Simulation summary

Compound & Space group & Method & Zero-point renormalization of the band gap at fixed lattice parameters (r2SCAN phonons) [meV] & Band gap renormalization at 300 K (fixed lattice, r2SCAN phonons) [meV] \\
\hline
calcite-type AlBO$_3$ & - & r²SCAN's harmonic phonons & -754 & -802 \\
K$_2$Se$_3$ & Cmc2$_1$, #36 & r²SCAN's harmonic phonons & -112 & -259 \\